Calculated properties

r²SCAN predicts that a neutral Nb vacancy (site 3 of 3) in TaNb3VN5 (space group Amm2) (50-atom cell, from the pure elements) has an E_form of 4.00 eV.

LC-ωPBE predicts that trigonal CaZnSbH (space group P3m1) has a calculated largest E_g near the Fermi energy of 5.496 eV and a calculated occupied-unoccupied gap of 5.496 eV.

HSE06+D3(BJ) gives a Pb_{Zr} center in monoclinic ZrS3 (space group P2_1/m) (1/8 substitution) (remark: doubtful) a calculated largest E_g near the Fermi energy of 0.853 eV. Measurements on undoped ZrS3 (monoclinic, P21/m) find an optical gap of 2.17 eV (single crystal, optical transmission).

HSE06 predicts that cubic HfV3N4 (space group Pm-3m) (remark: doubtful: it includes the strain energy of another functional's geometry) has an E_form of -1.11 eV atom⁻¹.

SG4 predicts that a two-dimensional structure of monoclinic Bi2Sb2Ga2Te9 (space group C2/m) (1-layer slab) has a calculated band-gap energy of 0.32 eV.

HSE06 gives a Zr_{Hg} center in β-HgS (x_Zr = 12.5%) (remark: doubtful: a missing or small moment may come from starting with too little spin, or none) a total spin moment per cell of 0.000 μ_B and a maximum local spin moment of 0.000 μ_B.

SevenNet-0 (machine-learned potential) gives tetragonal CaCu2As2 (space group P4/nmm) a stiffness matrix element C44 of 9.20 GPa, a ν (Hill average) of 0.426, a polycrystalline longitudinal elastic wave velocity v_l of 4.123 km s⁻¹, a transverse elastic wave velocity in the polycrystal of 1.479 km s⁻¹ and a θ_D^el of 190.9 K.

PET-OMAD-S (machine-learned potential) gives monoclinic ordered Sc2S0.5Te2.5 (space group C2/m) a bulk modulus of 41 GPa.

LAK gives rutile-type IrO2 a density of states N(E) averaged over approximately E_F ± 0.4 eV of 0.471 states/eV per atom.

PET-OMat-S (machine-learned potential) predicts that Ru2Ir2Co3 (space group Cm) has an average volume per atom of 13.0 Å³ per atom.

r²SCAN+D3(BJ) predicts that an Al_{Ga} center (site 4 of 6) in monoclinic Ga6Te3SeS2 (space group Cm) (1/18 substitution) has a ΔE_sub of -0.08 eV.

HSE06 predicts that a Se_{S} center in rock-salt ScS (space group Fm-3m) (x_Se = 3.7%) has a density of states N(E) averaged over approximately E_F ± 0.4 eV of 0.422 states/eV per atom.